DFT results

* GaAlN₂ (gallium aluminum nitride) (P3m1), -0.75% axial strain in the [0001] direction: DFT (r2SCAN) theoretical lowest direct bandgap 3.233 eV
* In₆WO₁₂ (indium tungsten oxide) (R3̄), +2% axial strain in the [112̄0] direction: WC theoretical lowest direct bandgap 2.045 eV
* Si7Ge (P-43m): HSE06@PBE theoretical lowest direct bandgap 0.947 eV
* Ba2SnTiO6 (Fm-3m): GW (G0W0 from PBE) theoretical lowest direct bandgap 4.312 eV
* O₄PTa (Cmmm): hybrid DFT (HSE06) theoretical lowest direct bandgap 0.989 eV
* Be2C (Fm-3m), +3% uniaxial strain along [110]: DFT (PBE) theoretical lowest direct bandgap 3.760 eV
* SnC (P63mc), started as P63mc: DFT (r2SCAN) theoretical lowest direct bandgap 1.033 eV
* Ti₄CoIr₃Sb₄ (titanium cobalt iridium antimonide) (P4̄3m): GW (G0W0 from PBEsol) theoretical lowest direct bandgap 1.301 eV
* GaAl₅Sb₆ (gallium aluminum antimonide) (Pm), shear strain of +2.25% between the [010] and [100] directions: HSE06@PBE theoretical lowest direct bandgap 1.414 eV
* MoSeTe (P6₃mc): HSE06@PBE theoretical lowest direct bandgap 1.775 eV
* Al₄SSeTe₂ (Pm), under biaxial strain of +0.5% in the (100) plane: DFT (PBE) theoretical lowest direct bandgap 1.524 eV
* AlAsInP (Pmm2): DFT (PBE) theoretical lowest direct bandgap 0.886 eV